Calculated properties

GeSi13C14 (space group Pmm2)
functional: DD-r2SCANH with spin-orbit coupling
calculated band gap Eg: 2.40 eV

HfSi5N8 (space group Pnma)
functional: HSE06 hybrid DFT
calculated band gap Eg: 3.64 eV

LiCa3SbO6 (space group R-3c)
functional: HSE06 hybrid DFT
calculated band gap Eg: 5.48 eV

AgMg23W7TcO48 (space group P1)
functional: r2SCANh
calculated band gap Eg: 1.52 eV

GdMgBO4 (space group Pnma)
functional: HSE06 hybrid DFT
calculated band gap Eg: 7.01 eV

Mo3As5Te2 (space group I4/mmm)
functional: r2SCAN+rVV10
calculated band gap Eg: 0.86 eV

Ba3O (space group C222_1)
functional: r2SCAN meta-GGA
calculated band gap Eg: 0.00 eV

LaNi3Al2 (space group P4/nmm)
functional: r2SCAN meta-GGA
calculated band gap Eg: 0.00 eV

Ti3Re2AgCd (space group Cmmm)
functional: revTPSS
calculated band gap Eg: 0.00 eV

Cs2CaHgF6 (space group Fm-3m)
functional: HSE06 hybrid DFT
calculated band gap Eg: 5.48 eV

Li3Ba3CuZnGe2SiS12 (space group P1)
functional: HSE06 hybrid DFT
calculated band gap Eg: 3.47 eV

VSb2I2 (space group R-3m)
functional: r2SCAN+rVV10
calculated band gap Eg: 1.36 eV

Li2Mg30Zn8O39 (space group P-4m2)
functional: r2SCAN meta-GGA
calculated band gap Eg: 2.25 eV

Ga2AlAs3 (space group Pmn2_1)
functional: r2SCAN+rVV10
calculated band gap Eg: 1.48 eV

ZnAlAsS (space group R3m)
functional: HSE06 hybrid DFT
calculated band gap Eg: 2.22 eV

wolframite-type ScTaO4
functional: evGW0
calculated band gap Eg: 6.70 eV